First-principles data

Task: estimate the PBE result for a Pr-on-La substitution in La2NP (R-3m) (1 out of 14).
Answer: length of lattice vector a 3.974 Å, c-axis length 19.83 Å, average of the 6 shortest interatomic distances from the doping site 2.698 Å and volumetric strain based on volume per atom -0.831 %

Task: estimate the PBE result for a Si-on-Ga substitution in AlGaNAs (Pmm2) (25% Si-doped).
Answer: length of lattice vector a 3.555 Å, b-axis length 3.723 Å, c-axis length 4.952 Å, average of the 2 shortest interatomic distances from the doping site 1.817 Å and volumetric strain based on volume per atom -1.179 %

Task: estimate the rev-vdW-DF2 result for an I-on-Te substitution (next to 3 Sb) in ScGe2SbTe5 (P3m1) (5% I-doped).
Answer: length of lattice vector a 4.233 Å, c-axis length 17.06 Å, average of the 3 shortest interatomic distances from the doping site 3.181 Å and volumetric strain based on volume per atom 0.890 %

Task: estimate the PBE result for phase V sodium sulphate.
Answer: length of lattice vector a 5.942 Å, b-axis length 9.971 Å, c-axis length 12.48 Å, density 2.553 g/cm3, mean nearest-neighbour (NN) spacing 1.749 Å and shortest interatomic distance d_min 1.502 Å
In the lab, Na2SO4 (Fddd) shows a = 5.86 Å (oF56, on the paper's own axes) and a density of 2.7 g/cm³ (thenardite, specific gravity).